reduced-density amorphous InGaZnO$_4$ (ρ = 5.24 g cm⁻³), Ga atom (neighbours O at 1.81, 1.84 and 1.87 Å; H at 1.62 Å; nearest metal Zn at 3.13 Å; 1.6 Å from the defect) at an O vacancy holding one H (charge +1; as H on metal; the missing O was bonded to 1 In, 1 Ga and 1 Zn; nearest metals Ga at 1.6 Å, Zn at 2.1 Å, In at 2.5 Å, Zn at 3.0 Å and In at 3.6 Å)
functional: r2SCAN meta-GGA
remark: not checked against measurements; a learned potential made the glass; without the cell's charged background, about 0.2 eV higher per unit of positive charge; with the core hole its sign may differ
initial-state Ga 1s binding-energy shift (relative to its element's mean in the defect-free film): 0.52 eV
initial-state Ga 1s binding-energy shift (relative to the same atom without the defect): 0.76 eV

gas-phase reaction NbF5 → NbF4 + F
functional: a collision-limit estimate on PBE0-D3(BJ) with Lindemann falloff
remark: not checked against measurements
log10 of an upper bound on the rate constant in s⁻¹ (300 °C, in 100 Pa of N2): -28.0

Ni(cyclo[C(CHCH3)CHCHCHCH]) adsorbed on Al/Ni-terminated NiAl(110) precovered with 2.1 I per nm², A = 0.94 nm²
functional: rev-vdW-DF2
net Bader charge on the adsorbate: -1.11 e
work function change on adsorption: -0.25 eV
highest harmonic wavenumber of the adsorbate: 3144 cm-1

hydroxylated m-ZrO$_2$($\bar{1}$11) with 4.5 bridging OH/nm², reaction C2H3O2* + H2O → AcOH + OH* at a full inhibitor layer of acetic acid (bound by AcOH + OH* → C2H3O2* + H2O; 4.5 per nm²), 1.33 nm² supercell, gas pressure 10 Pa
functional: transition-state theory on r²SCAN+rVV10
remark: this method missed its lab check on layers' densities and losses
Arrhenius activation energy of desorption of the gaseous product (250 °C): 1.01 eV
log10 of the prefactor of desorption of the gaseous product in s⁻¹ (250 °C): 18.6
log10 of the rate constant of desorption of the gaseous product in s⁻¹ (250 °C): 8.9

low-density amorphous SiO$_2$, one Xe atom
functional: transition-state theory on r²SCAN+rVV10
remark: not checked against measurements; the glass is a bond-switching model; uncertain by an order of magnitude or more; a real film may be far more permeable; in some cells the top is approximate, as no saddle converged
log10 of the permeability in mol/(m s Pa) (dilute gas, 200 °C, median over 5 cells): -18.7
log10 of the permeability in mol/(m s Pa) (dilute gas, 400 °C, median over 5 cells): -17.4
log10 of the permeability in mol/(m s Pa) (dilute gas, 900 °C, median over 5 cells): -16.0

gaseous RuO
functional: PBE0-D3(BJ)
remark: spin-orbit coupling is treated only roughly
dipole moment: 3.77 D
HOMO energy: -6.39 eV
theoretical HOMO-LUMO gap: 3.59 eV
zero-point energy: 5.5 kJ/mol
standard entropy at 298 K: 237 J/(mol K)
harmonic wavenumber of the strongest infrared band: 920 cm-1

Gd–Ti co-doped polar o-phase Hf$_{0.5}$Zr$_{0.5}$O$_2$ (Pca2_1) with Gd on 12.5% and Ti on 6.25% of cation sites, compensated by vacancies on 3.12% of O sites, zero pressure, one Hf$_{13}$Zr$_{13}$Gd$_4$Ti$_2$O$_{62}$ SQS
functional: HSE06 hybrid DFT
remark: not checked against measurements; the polar phase is strongly distorted
lattice constant a: 5.232 Å
lattice constant b: 5.104 Å
lattice constant c: 5.111 Å

ZrAl (space group Cmcm), single Al self-diffusion hop by the vacancy mechanism, migration path of 2.64 Å, initial-to-final site vector (0, -0.14, 0.5) in crystal coordinates
functional: DFT (PBEsol)
remark: not checked against measurements; not relaxed in its magnetic state
energy barrier: 0.95 eV

bare TiN (100) substrate, surface Ti atom (bonded to 5 N, and to O of the adsorbate; 0.1 Å above the adsorbate-free surface's top heavy atom) beside intact adsorbed NO, θ = 0.86 nm⁻²
functional: r²SCAN+rVV10
shortest bond length Ti-N: 2.14 Å
longest bond length Ti-N: 2.27 Å
bond length Ti-O (to the adsorbate): 1.95 Å

initially bare Ge(100), with buckled dimers (p(2×2)), after adsorbing 1.6 HCl per nm², reaction HCl(g) → HCl(surface, split or whole), 1.28 nm² cell
functional: RPBE//r²SCAN+rVV10
remark: r2SCAN+rVV10 missed its lab check on metals
mean reaction energy (from zero up to this coverage): -1.30 eV
mean reaction energy (from 0.8 per nm² up to this coverage): -1.31 eV

loss of NCO from Sn(NCO)$_4$ to give Sn(NCO)$_3$ in the gas phase
functional: PBE0-D3(BJ)//ωB97X-D3(BJ)
remark: not checked against measurements
bond dissociation energy at 0 K: 3.47 eV

NH2 adsorbed on bare α-Al2O3(0001), coverage 0.73 per nm², intact
functional: r²SCAN+rVV10
remark: not checked against measurements
adsorption energy (negative if bound): -1.72 eV

reaction Ru(C2H5)Cp(CO)2* → RuCp(CO)2* + C2H5* on Ru(0001) precovered with 10.1 H per nm², A = 1.59 nm²
functional: RPBE//rev-vdW-DF2
remark: the search may have missed a lower arrangement of the layer
activation barrier from the adsorbed reactant: 0.67 eV
energy of the transition state relative to the gas-phase reactant: 0.70 eV
energy of the transition state less that on the clean surface, both relative to the gas: 0.39 eV

interstitial O in a stack of amorphous Al2O3 between Ru(0001) electrodes, 8.3 Å from the electrode's outer plane at interface 1, in the amorphous Al2O3, 10.5×10¹³ per cm²
functional: HSE06 hybrid DFT
remark: one site in one model; includes a wider rearrangement of the stack; a lone defect's would differ; run without spin; only one void was searched; not checked against measurements
formation energy at the electrode's Fermi level (against O2 molecules): -2.37 eV

D022 TaNi$_3$, monocrystalline with (100) top facet, current flow along [010], zero surface specularity
functional: r²SCAN + a Boltzmann size-effect model
remark: not checked against measurements; its bulk resistivity comes from a calculation that missed its lab check
square-wire resistivity at 295 K (5 nm wide): 24.7 μΩ cm
square-wire resistivity at 295 K (10 nm wide): 17.4 μΩ cm
square-wire resistivity at 295 K (20 nm wide): 13.2 μΩ cm

aqueous conversion of [Fe(C2H8N2)2(H2O)2]³⁺ (octahedral, doublet, ligand bound by 4 amine N) to [Fe(C2H9N2)2(OH)2(H2O)2]³⁺ (octahedral, sextet, ligand bound by 2 amine N, protonated at amine N ×2), balanced by liquid water; ligand, in any protonation state: ethylenediamine
functional: r²SCAN-D4/SMD//B3LYP-D4 with no outer waters
remark: not checked against measurements
standard Gibbs energy change at 25 °C: -22.0 kJ/mol

*CH$_3$C(CH$_2$)(CH$_3$)NH$_2$ → *CH$_3$C(CH)(CH$_3$)NH$_2$ + *H over Ni(111)
functional: harmonic transition-state theory on optB88-vdW//rev-vdW-DF2
remark: the same calculation in rev-vdW-DF2 missed its lab check on barriers
log10 of the forward rate constant in s⁻¹ (200 °C): 9.3
log10 of the forward rate constant in s⁻¹ (300 °C): 10.0
log10 of the forward rate constant in s⁻¹ (400 °C): 10.5
log10 of the backward rate constant in s⁻¹ (300 °C, per site at unit coverages): 7.2

4H-SiC(0001) that is otherwise covered with H, reaction CH3* → CH2* + H* (decomposition of an adsorbed fragment; the group's H moves to a surface Si atom that is two bonds from its site) at two neighbouring top atoms (Si-CH3 and bare Si), surface supercell of 0.98 nm²
functional: ωB97M-V//r²SCAN+rVV10 with a CCSD(T) cluster correction
remark: r2SCAN+rVV10 missed its lab check on barriers
activation barrier: 1.52 eV
reverse barrier: 0.99 eV

amorphous ternary oxide containing gallium and zinc in a mole ratio of 1 to 1, O atom (bonded to 3 Ga; 3.10 Å from the defect) at an O vacancy (charge +2; the missing O was bonded to 2 Ga and 1 Zn; nearest metals Zn at 2.7 Å, Ga at 2.7 Å, Ga at 3.1 Å, Zn at 3.7 Å and Ga at 3.8 Å)
functional: LAK on r²SCAN geometries
remark: such values missed their lab check; a learned potential made the glass; the sign means little, as η is near 1
quadrupole coupling C_Q of ¹⁷O: -6.18 MHz

bcc Mo Σ9 (114)[1$\bar{1}$0] symmetrical tilt grain boundary containing Ag, Mo-site substitution, solute areal density 2.37 nm⁻²
functional: LAK + Landauer transport
remark: the same calculation in r2SCAN missed its lab check on pure metals' clean boundaries; may not be converged
specific resistance added to the clean boundary's: 0.042 fΩ m²
specific resistance: 1.00 fΩ m²
mean electron reflection probability: 54.2 %
Landauer conductance per area: 0.5420 ×10¹⁵ S/m²

gas-phase DEA channel SbCl$_2$(SH) + e⁻ → SbCl$_2$⁻ + SH
functional: B2GP-PLYP-D3(BJ)//ωB97X-D3(BJ)
remark: not checked against measurements; a ground state's spin is unsure
thermochemical threshold energy at 0 K: 0.74 eV

wurtzite ZnO (space group P63mc), vacancy of O next to interstitial H, charge +1
functional: r2SCAN meta-GGA
remark: the H fills the vacancy
Bader charge of Zn (mean over 3 atoms 1.9 Å from the defect's centre): 1.20 e
Bader charge of Zn (one atom 2.4 Å from the defect's centre): 1.22 e
Bader charge of O (mean over 3 atoms 3.1 Å from the defect's centre): -1.27 e
Bader charge of O (mean over 6 atoms 3.2 Å from the defect's centre): -1.27 e
Bader charge of Zn (one atom 3.2 Å from the defect's centre): 1.27 e
Bader charge of O (mean over 3 atoms 3.3 Å from the defect's centre): -1.27 e

TaN (space group P$\bar{6}$m2), diffusion of interstitial H
functional: r2SCAN meta-GGA
remark: not checked against measurements
migration barrier for diffusion in three dimensions (without zero-point energy): 2.57 eV
migration barrier for diffusion in three dimensions (with zero-point energy): 2.56 eV

Al on Ta's site in a stack of monoclinic HfO2(001) between TaC(001) electrodes, in the electrode's outer plane at interface 1, at a site bonded to 5 C + 1 O, 7.5×10¹³ per cm²
functional: HSE06 hybrid DFT
remark: one site in one model; includes another atom's leaving its site
Bader charge of the Al atom: 2.34 e